Simulation summary

* YPt5Al2 (I4/mmm), (100) surface, 6.1 Å film: r2SCAN+SOC (remark: doubtful) density of states within about 0.2 eV of the Fermi level 0.343 states/eV per atom
* tetragonal RuIr(110) surface (I41/amd), 9.4 Å thick film: r2SCAN meta-GGA density of states within about 0.2 eV of the Fermi level 1.242 states/eV per atom
* monoclinic Pd7Au5(100) surface (C2/m), 6.4 Å thick film: GAM (remark: doubtful: the average over energy may be far from the value at the Fermi level itself, and can even change the other way) density of states within about 0.2 eV of the Fermi level 1.290 states/eV per atom
* tetragonal Ag3Te2(001) surface (P-421m), 20.5 Å thick film: HSE12 density of states within about 0.2 eV of the Fermi level 0.510 states/eV per atom
* tetragonal ZrTi3Ge2(100) surface (I4mm), 5.6 Å thick film: r2SCAN meta-GGA density of states within about 0.2 eV of the Fermi level 1.358 states/eV per atom
* tetragonal LaCu2GaGe (P4/nmm): GGA-PBEsol density of states within about 0.2 eV of the Fermi level 0.421 states/eV per atom
* tetragonal TaPt2 (I4/mmm): HSEsol density of states within about 0.2 eV of the Fermi level 0.304 states/eV per atom, mean Fermi velocity 6.451 10⁵ m/s
* tetragonal Ni2Cu(001) surface (I41/amd), 15.7 Å thick film: HISS density of states within about 0.2 eV of the Fermi level 0.146 states/eV per atom, largest spin moment on one atom 0.933 μB
* Mg3Y4Bi (R-3m), (11-20) surface, 13.3 Å film: r2SCAN meta-GGA density of states within about 0.2 eV of the Fermi level 0.927 states/eV per atom
* SrPd4Si4, (100)-oriented slab, about 8 Å thick, orientation given in the ordered crystal's axes, with nickel in place of the outermost palladium: GGA-PBEsol density of states within about 0.2 eV of the Fermi level 0.338 states/eV per atom
* orthorhombic BaSr2RhO5 (Immm): HSE06 hybrid DFT density of states within about 0.2 eV of the Fermi level 0.074 states/eV per atom, spin polarisation near the Fermi level -100 %, largest spin moment on one atom 0.583 μB
* Pt2Pd2Sn, (100) film, about 9 Å thick ({100} on the underlying tetragonal axes), with Co for the outermost Pd: BEEF-vdW density of states within about 0.2 eV of the Fermi level 0.792 states/eV per atom, spin polarisation near the Fermi level -39.97 %, largest spin moment on one atom 1.965 μB